DFT results

According to r²SCAN+rVV10, Pt(001) on Pb-ended PbTiO3(100) (tetragonal perovskite structure) (remark: this method failed a lab check: a work of adhesion's change between two substrates) has an ideal work of separation (W<sub>sep</sub>) of 1.38 J m⁻², an effective work of adhesion min(W<sub>sep</sub>, 2γ_metal) of 1.38 J m⁻² and a contact angle θ of 117 °.
At the r²SCAN+rVV10 level, I4mm BaSrTi2O6(100) [perovskite (110)] on F-43m BeTe(110) shows a separation work of 1.46 J m⁻², a closest atomic contact across the interface of 1.56 Å and an interfacial dipole energy of -2.06 eV.
At the r²SCAN+rVV10 level, a rhombohedral PtTe(0001)/tetragonal HgCdTe<sub>2</sub>(001) [zincblende (100)] stack (remark: this method failed a lab check: work of separation) shows a separation work of 0.32 J m⁻².
At the r²SCAN+rVV10 level, a tetragonal Ta<sub>5</sub>Ge<sub>3</sub>(101)/monoclinic ScAl<sub>3</sub>N<sub>4</sub>(010) [wurtzite (11-20)] stack (remark: this method failed a lab check: work of separation) shows a separation work of 2.60 J m⁻².
According to r²SCAN+rVV10, a C15 NdMg<sub>2</sub>(111)/cubic NdB<sub>6</sub>(111) stack has a separation work of 2.48 J m⁻², a closest atomic contact across the interface of 2.78 Å and a work function difference (NdMg<sub>2</sub> minus NdB<sub>6</sub>) of -0.79 eV.
According to r²SCAN+rVV10, P63/mcm Y5Ge3(10-10) on C2/m CuAl(11-2) has a separation work of 2.80 J m⁻², a closest atomic contact across the interface of 2.49 Å and a work function difference (Y<sub>5</sub>Ge<sub>3</sub> minus CuAl) of -1.37 eV.
At the r²SCAN+rVV10 level, the rock salt-structured VN(001)–Al(001) interface (remark: this method failed its lab check) shows an ideal work of separation (W<sub>sep</sub>) of 1.38 J m⁻², an effective work of adhesion min(W<sub>sep</sub>, 2γ_metal) of 1.38 J m⁻² and a contact angle θ of 81 °.
At the r²SCAN+rVV10 level, a monoclinic CuAl(001)/rock-salt NiO(100) stack (remark: this method failed a lab check: work of separation) shows a separation work of 2.47 J m⁻².
At the r²SCAN+rVV10 level, P63/mmc Pr(0001) on P63mc AlN(10-10) (remark: this method failed a lab check: work of separation) shows a separation work of 2.38 J m⁻².
At the r²SCAN+rVV10 level, a tetragonal Hf<sub>3</sub>Si<sub>2</sub>(100)/hexagonal Nb<sub>3</sub>Te<sub>4</sub>(10-10) stack shows a separation work of 2.20 J m⁻², a closest atomic contact across the interface of 2.70 Å and a work function difference (Hf<sub>3</sub>Si<sub>2</sub> minus Nb<sub>3</sub>Te<sub>4</sub>) of -0.18 eV.
At the r²SCAN+rVV10 level, P4/mmm MnGa(001) on Fd-3m CoAl2O4(100) (remark: this method failed a lab check: work of separation) shows a separation work of 2.60 J m⁻².
At the r²SCAN+rVV10 level, a cubic NbC(100)/cubic HfB<sub>12</sub>(100) stack shows a separation work of 2.96 J m⁻², a closest atomic contact across the interface of 1.51 Å and a work function difference (NbC minus HfB<sub>12</sub>) of -0.96 eV.
According to r²SCAN+rVV10, a L10 NbIr(110)/cubic GeTe(110) stack (remark: this method failed a lab check: work of separation) has a separation work of 2.84 J m⁻².
At the r²SCAN+rVV10 level, a cubic CaTe(100)/orthorhombic Sc<sub>2</sub>S<sub>3</sub>(111) stack shows a separation work of 0.41 J m⁻², a closest atomic contact across the interface of 2.64 Å and an interfacial dipole energy of -0.72 eV.
At the r²SCAN+rVV10 level, a rhombohedral Sb(0001)/orthorhombic MgTe<sub>2</sub>O<sub>5</sub>(010) stack (remark: this method failed a lab check: work of separation) shows a separation work of 0.28 J m⁻².
At the r²SCAN+rVV10 level, Sb(0001) on MgF2(101) (rutile structure) (remark: this method failed a lab check: a work of adhesion's change between two substrates) shows an ideal work of separation (W<sub>sep</sub>) of 0.20 J m⁻², an effective work of adhesion min(W<sub>sep</sub>, 2γ_metal) of 0.20 J m⁻² and a contact angle θ of 110 °.
At the r²SCAN+rVV10 level, Pm-3m ScAl3(100) on P-4m2 HgCdTe2(001) [zincblende (100)] (remark: this method failed a lab check: work of separation) shows a separation work of 1.08 J m⁻².
According to r²SCAN+rVV10, Ag(111) on ZnO(10−10) (wurtzite structure) (remark: this method failed a lab check: a work of adhesion's change between two substrates) has an ideal work of separation (W<sub>sep</sub>) of 1.26 J m⁻², an effective work of adhesion min(W<sub>sep</sub>, 2γ_metal) of 1.26 J m⁻² and a contact angle θ of 89 °.
At the r²SCAN+rVV10 level, a monoclinic Ta<sub>2</sub>Se<sub>3</sub>(10-1)/tetragonal Ca<sub>4</sub>As<sub>2</sub>O(001) stack (remark: this method failed a lab check: work of separation) shows a separation work of 0.56 J m⁻².
According to r²SCAN+rVV10, a cubic LuS(100)/orthorhombic AlGaN<sub>2</sub>(100) [wurtzite (11-20)] stack (remark: this method failed a lab check: work of separation) has a separation work of 2.33 J m⁻².
According to r²SCAN+rVV10, R-3m RbSmSe2(10-14) on F-43m CdTe(110) has a separation work of 0.38 J m⁻², a closest atomic contact across the interface of 2.70 Å and an interfacial dipole energy of -0.77 eV.
According to r²SCAN+rVV10, a monoclinic Sc<sub>2</sub>Si<sub>2</sub>O<sub>7</sub>(010)/rhombohedral RbLuO<sub>2</sub>(0001) stack has a separation work of 0.83 J m⁻², a closest atomic contact across the interface of 2.18 Å and an interfacial dipole energy of 4.21 eV.
According to r²SCAN+rVV10, Pm-3m LaAlO3(110) on R-3m Sb2Te3(0001) has a separation work of 0.37 J m⁻², a closest atomic contact across the interface of 3.18 Å and an interfacial dipole energy of -0.03 eV.
At the r²SCAN+rVV10 level, a marcasite-type NiSb<sub>2</sub>(010)/cubic TbHg(110) stack shows a separation work of 1.93 J m⁻², a closest atomic contact across the interface of 2.98 Å and a work function difference (NiSb<sub>2</sub> minus TbHg) of 1.19 eV.